1. HfTiVTe6 (P3m1): r2SCAN+D3(BJ) density of states within about 0.2 eV of the Fermi level 0.505 states/eV per atom, spin polarisation near the Fermi level 45.77 %, largest spin moment on one atom 1.700 μB
2. cubic C1 Ge7 (P4̄3m, cubic), +0.8% biaxial strain parallel to (111): TPSS density of states within about 0.2 eV of the Fermi level 0.086 states/eV per atom
3. NbO (Pm-3m), +6.75% shear strain between [001] and [110]: WC density of states within about 0.2 eV of the Fermi level 0.407 states/eV per atom, energy relative to the unstrained cell 19.94 meV/atom, shear stress 7.559 GPa
4. monoclinic Ag1 Ca2 Cu1 La2 Pd2 (Cm, monoclinic), pressurized to 1 GPa: HSE12s+SOC density of states within about 0.2 eV of the Fermi level 0.572 states/eV per atom